Simulation summary

| Compound | Symmetry | Case | Method | Work function φ [eV] |
|---|---|---|---|---|
| IrZn<sub>4</sub>(231) | I4/m, tetragonal | - | DFT-PBEsol | 4.49 |
| NiB<sub>4</sub>(11-23) | R-3m, rhombohedral | no spin | r2SCAN+rVV10 | 5.26 |
| Ti<sub>4</sub>InN(10-1) | C2/m, monoclinic | - | DFT-r2SCAN | 3.93 |
| Sc<sub>3</sub>Rh<sub>2</sub>Hg<sub>3</sub>(10-10) | P-62m, hexagonal | - | DFT-r2SCAN | 3.95 |
| Ti<sub>3</sub>NiZn<sub>2</sub>(10-12) | P-3m1, trigonal | - | r2SCAN+rVV10 | 4.23 |
| Ta2Ni7 | C2/m | (13-1) surface, no spin | DFT-r2SCAN | 4.44 |
| MgPdZn | Cmcm | (130) surface | DFT-r2SCAN | 4.11 |
| TiTe<sub>3</sub>(101) | P2<sub>1</sub>/m, monoclinic | - | rev-vdW-DF2 | 4.86 |
| L12 ScAl<sub>3</sub>(110) | Pm-3m, cubic | - | DFT-r2SCAN | 4.00 |
| ScAl2Si | P4/mmm | (112) surface | DFT-r2SCAN | 4.02 |
| LiBC | P63/mmc | (0001) surface | r2SCAN+rVV10 | 1.92 |
| ZrPt | Cmcm | (111) surface | r2SCAN+rVV10 | 4.04 |